1. RbIn2FeF10 (space group Pmma, No. 51): PBE+U lattice constant a 8.060 Å, lattice constant b 7.769 Å, lattice constant c 6.766 Å
2. Li2Ag3 (space group I4/mmm, No. 139): GGA-PBEsol lattice constant a 3.211 Å, lattice constant c 14.93 Å, density 7.282 g/cm³, mean distance to the nearest neighbour 2.680 Å, shortest distance from Li to its first shell of neighbours 2.670 Å, longest distance from Li to its first shell of neighbours 3.211 Å
3. Pb2HfTaO6 (space group P4/mmm, No. 123), -1% (001) biaxial strain: GGA-PBEsol lattice constant a 4.038 Å, lattice constant c 8.194 Å, density 10.81 g/cm³, mean distance to the nearest neighbour 2.180 Å, shortest distance from O to its first shell of neighbours 2.000 Å, longest distance from O to its first shell of neighbours 2.097 Å
4. PbZnS2 (space group P-6m2): rev-vdW-DF2 lattice constant a 3.888 Å, lattice constant c 16.95 Å, density 5.039 g/cm³, mean distance to the nearest neighbour 2.479 Å